Simulation summary

DFT-r2SCAN predicts that trigonal RbZr2NiIr3PdAl2As2 in P3m1 has a ρ of 9.03 g/cm³, an energy of cohesion of 5.46 eV atom⁻¹ and a D(E_F) of 0.281 per eV per atom.
DFT-r2SCAN predicts that Rh2WO6 in I4/m has a K_0 of 119 GPa.
r2SCAN, against HSE06's band edges gives hydrogen in an interstitial position (H_i) in foordite (tin niobate) an E_C − E_D of 0.23 eV, an acceptor CTL w.r.t. VBM of 2.30 eV, a deepest defect level measured from the nearest band edge of 0.23 eV and a defect formation energy of interstitial hydrogen in the +1 charge state for E_F at the top of the valence band of -0.51 eV.
r2SCAN+rVV10 predicts that a (001)-oriented surface of tetragonal barium lanthanum oxide BaLa2O2 in I4/mmm has a vacuum work function of 2.3 eV.
DFT-r2SCAN gives the (112) surface of Ba2LaReO6 in C2/m a H adsorption energy (r2SCAN) of -0.30 eV.
DFT-r2SCAN predicts that a dilute Cu solute in tetragonal intermetallic VW2Mo2 in I4/mmm has an E_sol(Cu) of 1.63 eV, a solution enthalpy ΔH_sol of Cu at the solid solubility limit of 1.63 eV, a change in supercell volume due to one Cu atom of -0.8 Å^3 and a heat of solution at saturation minus that from the element of 0.00 eV.
DFT-r2SCAN predicts that ThHfSi2O8 in I-4m2 has a calculated direct band gap of 5.53 eV.
DFT-r2SCAN predicts that hydrogen in an interstitial position (H_i) in rhombohedral potassium tin antimonide KSn2Sb2 in R-3m has an interstitial hydrogen binding energy of -0.23 eV, a lattice volume expansion due to a single hydrogen interstitial of 9.0 Å^3 and a net cell magnetic moment change ΔM for one added H atom of 0.00 Bohr magnetons.
DFT-r2SCAN predicts that orthorhombic Ta5Nb4Mo3B4C8 in Amm2 has an elastic shear modulus of 209 GPa and a Young's modulus of 515 GPa.
DFT-HSE06 gives Mg4CdO5 in C2/m (remark: or more) a minimum vertical separation between the two lowest conduction bands near the CBM (HSE06) of 3 eV.
DFT-r2SCAN predicts that tetragonal lead zirconium titanium oxide PbZr2TiO8 in I-42m has an enthalpy of formation of -2.9 eV atom⁻¹.
DFT-HSE06 predicts that CaGa2SiO6 in P-1 has a calculated bandgap energy of 5.4 eV.
r2SCAN+rVV10 predicts that Ba8Sb2Te2S3 in C2/m has a ρ of 4.61 g/cm³, a formation energy with respect to competing phases of 187 meV per atom, an energy of cohesion of 4.32 eV atom⁻¹ and a D(E_F) of 0.40 per eV per atom.
r2SCAN+rVV10 predicts that monoclinic In2SeS2 in Cm has an enthalpy of formation of -0.7 eV atom⁻¹.
DFT-r2SCAN gives monoclinic zinc beryllium telluride Zn2Be3Te5 in C2 an optical dielectric constant calculated with r2SCAN of 7.29.
DFT-PBEsol predicts that cubic Be3Al2Ge3As8 in I-43m has a K_0 of 72 GPa.
the study of a defect (r2SCAN, against HSE06's band edges) predicts that a phosphorus-for-sulfur substitution (PS) in rhombohedral lithium zinc sulfide Li4Zn3S5 in R3m has an acceptor PL peak energy of 1.63 eV and a formation energy of the defect with the Fermi level at mid-gap, under growth conditions that favour it of 0.54 eV.
DFT-r2SCAN gives a (001)-oriented surface of tetragonal barium hafnium niobium oxide Ba6Hf4Nb4O19 in I4/mmm a surface energy of 0.6 J m-2.
r2SCAN+U gives triclinic sodium chromium vanadium oxide NaCrV4O12 in P-1 an OER overpotential of 1.30 V, a free energy change from *OH to *O of 2.53 eV and a ΔG(*OH) of 1.60 eV.
r2SCAN+rVV10 predicts that rhombohedral IrB6O12 in R-3 has an enthalpy of formation of -2.1 eV atom⁻¹.
DFT-r2SCAN gives the (010) surface of Ti4V2Ga2Ge4C3 in Cmc21 a surface energy of 1.5 J m-2.
DFT-r2SCAN gives trigonal scandium zirconium cadmium boride Sc2ZrCd2B4 in P-3m1 a K_0 of 117 GPa.
DFT-r2SCAN predicts that tetragonal zirconium nitride Zr2N in P42/mnm has an elastic shear modulus of 77 GPa and a Young's modulus of 202 GPa.
r2SCAN+D4 gives Bi2SbTe3 in P-3m1 a ρ of 7.40 g/cm³, a formation energy with respect to competing phases of 8 meV per atom and a D(E_F) of 0.02 per eV per atom.